Computed values

Q: What does r2SCAN+rVV10 with HSE06 band edges give for V_Te in rhombohedral CdAlSbTe (R3m, #160) (remark: further charges may be stable)?
A: The 300 K emission peak width (FWHM) for capture of a VBM hole by the -2 charge state is 0.22 eV.

Q: What does r2SCAN give for the monoclinic RuAsTe (010) surface (P21/c, #14) (terminated by As over Te, from the bulk band edges)?
A: The EA is 4.26 eV.

Q: What does r2SCAN give for the (010) surface of B33 TiNi (Cmcm) (ending in Ti over Ni)?
A: The surface energy per unit area is 1.87 J m⁻².

Q: What does r2SCAN give for the (10-11) surface of Sc2InSe (P63/mmc) (ending in half a plane of Se over In)?
A: The electron work function is 3.63 eV.

Task: estimate the r2SCAN result for the η-Zr4Pd2O (110) surface (terminated by Zr2Pd over ZrO and, on the other side, terminated by Zr3Pd2O over Zr2Pd).
Answer: averaged surface energy E_surf 1.85 J m⁻² and tensile surface stress averaged over both faces and all in-plane directions 2.2 N/m

Q: What does r2SCAN give for neutral V_Rh in monoclinic Rh2Al9 (P21/c, #14) (in the rhodium-rich limit)?
A: The defect formation enthalpy ΔH_f is 3.95 eV.

Task: estimate the DD-RSH-CAM result for S_Mo in trigonal ordered MoSe1.5S0.5 (P3m1, #156) (1a (0, 0, 0)) (remark: further charges may be stable).
Answer: (0/-) CTL above the VBM 0.72 eV and (0/-) CTL below the CBM 0.51 eV

Task: estimate the r2SCAN with HSE06 band edges result for N_O in triclinic IrP3O9 (P-1, #2) (2i site at (0.48, 0.17, 0.23)) (remark: further charges may be stable).
Answer: full width at half maximum of the emission band at 300 K for electron capture at charge 0 0.65 eV